The reaction F* + H* → HF(g) (recombinative desorption) at two neighbouring top atoms (C-F and C-H) on 4H-SiC(000-1) with all other surface sites terminated by H (0.98 nm² cell) was studied in r2SCAN+rVV10 (remark: its k-points omit Γ, so the gap may be too wide), where its highest occupied level of the slab (before the step, relative to vacuum) equals -4.58 eV, its lowest unoccupied level of the slab (before the step, relative to vacuum) equals -1.41 eV and its highest occupied level of the slab (after the step, with any gaseous product gone, relative to vacuum) equals -4.39 eV. The reaction N-H* + TiF4 → N-TiF3* + HF (first ligand exchange) on β-Si3N4(0001) with NH2 at 6.0 × 10¹⁴ cm⁻² and NH at 6.0 × 10¹⁴ cm⁻² (1.50 nm² cell) was studied in r2SCAN+rVV10, where its highest occupied level of the slab (after the step, with any gaseous product gone, relative to vacuum) equals -4.90 eV, its lowest unoccupied level of the slab (after the step, with any gaseous product gone, relative to vacuum) equals -2.90 eV and its change in the cell's outward dipole (after the step, with any gaseous product gone, from the surface before the step) equals -0.54 e Å. The reaction O-H* + B(NMe2)3 → O-B(NMe2)2* + HNMe2 (first ligand exchange) on α-cristobalite SiO2(101) with 4.9 single silanols per nm² (1.63 nm² cell) was studied in r2SCAN+rVV10, where its highest occupied level of the slab (before the step, relative to vacuum) equals -8.31 eV, its lowest unoccupied level of the slab (before the step, relative to vacuum) equals -1.59 eV and its change in the cell's outward dipole (at the transition state, from the surface before the step) equals 1.06 e Å. Within r2SCAN+rVV10, the etch step (*Si)3SiBr + NH3(g) → (*Si)3Si(NH2) + HBr(g) (NH3 replacing Br) on Si(111), with one Br on each top Si atom (1.15 nm² cell) (remark: its k-points omit Γ, so the gap may be too wide) is found to have a highest occupied level of the slab (before the step, relative to vacuum) of -5.68 eV, a lowest unoccupied level of the slab (before the step, relative to vacuum) of -4.40 eV, a highest occupied level of the slab (after the step, with any gaseous product gone, relative to vacuum) of -5.51 eV and a lowest unoccupied level of the slab (after the step, with any gaseous product gone, relative to vacuum) of -4.24 eV.